Simulation summary

crystal & symmetry & functional & computed least direct gap [eV] \\
\hline
ThO(CO3) & Amm2 & hybrid DFT (HSE06) & 6.53 \\